DFT results

Compound, Space group, Case, Method, Remark, Ionization energy [eV], measured
RbMgSb, P4/nmm, "(100) surface, 12.1 Å film", TM, -, 3.47, -
FeSeS, P21/c, "(010) slab, 11.0 Å film", DFT (PBEsol), -, 5.01, -
SnTiZrS6, -, "neutral antisite zirconium on the tin sublattice in a sheet, 36-atom cell", HSE06 hybrid DFT, -, 6.95, -
EuLi2GeS4, I-42m, "(100) slab, 9.7 Å film", r2SCAN meta-GGA, -, 4.53, -
Ra2PbTeO6, Fm-3m, "(110) surface, 6.2 Å film", HSE06 hybrid DFT, -, 5.91, -
SrTeO4, P2/c, "(001) slab, 10.6 Å film", TPSS, -, 6.13, -
CuBSSe, Cc, "(010) slab, 10.8 Å film", r2SCAN meta-GGA, -, 5.34, -
IrAsTe, -, "thin film exposing the (010) face, about 12 Å thick, with Se for the outermost Te", HISS, -, 6.02, -
InAlSe2, C2/c, "(010) surface, 12.1 Å film", r2SCAN+rVV10, -, 5.71, -
SrS2O6, R3, "2D sheet, 3 layers", PBEsol+D3(BJ), -, 7.98, -
gamma-CuI, F-43m, "(110) surface, 6.3 Å film", BLYP, -, 4.66, CuI (F-43m): ionisation energy = 5.2 eV
SnHgCa2, Fm-3m, "(110) slab, 10.7 Å film", HSE06 hybrid DFT, -, 3.27, -
ordered Zr0.5Ti0.5O2, I41md, "(110) slab, 7.1 Å film", HSE06 hybrid DFT, -, 8.54, -
AuAgK2S2, C2/m, "(100) slab, 12.1 Å film", HSE06 hybrid DFT, -, 4.59, -
IrBaSbO6, P312, "(11-20) slab, 10.6 Å film", BLYP, -, 4.91, -
MoO2, Fm-3m, "(111) surface, 8.5 Å film", r2SCAN meta-GGA, -, 5.31, -
ordered WSe1.5Te0.5, -, "sulfur replacing selenium (site 1 of 3) in a sheet, 8.33% S", HSE06 hybrid DFT, doubtful, 5.46, -
Al2In3As4Sb, Imm2, "(010) slab, 8.5 Å film", PBEsol+D3, -, 4.70, -
HgCs2F6, Fm-3m, "(110) slab, 6.4 Å film", HSE06 hybrid DFT, -, 8.18, -
TlNa2PS4, I-42m, "(100) slab, 3.5 Å film", SOGGA, -, 5.44, -
In3Ga2P3Sb2, Cm, "(010) surface, 6.3 Å film", DFT (PBEsol), -, 5.02, -
La2GeI2, -, "bromine replacing iodine in a sheet, 1 in 14", DFT-LDA, doubtful: the result may have an error that comes from the set-up or the analysis, 5.13, -
ordered GaP0.6As0.4, Imm2, "(100) slab, 5.9 Å film", HISS, -, 5.95, -
chalcopyrite BeGeAs2, -, "(110) slab, 3.8 Å film", TASK, -, 5.57, -